{"compound": "aragonite calcium carbonate", "space_group": "No. 62", "method": "r2SCAN meta-GGA", "electron–LO-phonon coupling constant αe": 4.27, "binding energy of the electron polaron [meV]": 247, "e⁻ polaron eff. mass [m_e]": 3.0, "Fröhlich α (holes)": 6.19, "mean longitudinal optical phonon energy [meV]": 54}
{"compound": "tetragonal PtRb2H4", "space_group": "No. 136", "method": "r2SCAN meta-GGA", "electron–LO-phonon coupling constant αe": 4.88, "binding energy of the electron polaron [meV]": 104, "e⁻ polaron eff. mass [m_e]": 3.3, "mean longitudinal optical phonon energy [meV]": 20}